First-principles data

At the GGA-PBEsol level, SrPd₂BiP (I4mm, tetragonal) shows a lowest optical phonon at the zone centre (negative if imaginary) of -46.20 cm⁻¹.
According to PET-OMAD-S (machine-learned potential), Ag₂InN₂I (I4̄m2, tetragonal) has a lowest optical phonon at the zone centre (negative if imaginary) of 53.87 cm⁻¹.
At the GGA-PBE level, Cd2Zn3S4Te (R3m) shows a lowest optical phonon at the zone centre (negative if imaginary) of 20.62 cm⁻¹.
According to GGA-PBEsol, PbSi3C4 (P3m1) has a lowest optical phonon at the zone centre (negative if imaginary) of 85.05 cm⁻¹.
According to GGA-PBE, Li₂TaNbO₆ (R3̄, rhombohedral) has a lowest optical phonon at the zone centre (negative if imaginary) of -120.8 cm⁻¹, a mean electronic relative permittivity of 5.865, a long-wavelength refractive index (mean over directions) of 2.422 and a birefringence (extraordinary less ordinary index) of 0.109.
According to MACE-MPA-0 (machine-learned potential), NiPtGeSi (Pmn2₁, orthorhombic) has a lowest optical phonon at the zone centre (negative if imaginary) of 62.95 cm⁻¹.
According to GGA-PBE, AuCoAs₂ (P3̄m1, trigonal) has a lowest optical phonon at the zone centre (negative if imaginary) of 46.75 cm⁻¹.
At the PET-OMat-S (machine-learned potential) level, Ti₃Pt₃Ge₂Si (P3m1, trigonal) shows a lowest optical phonon at the zone centre (negative if imaginary) of 64.34 cm⁻¹.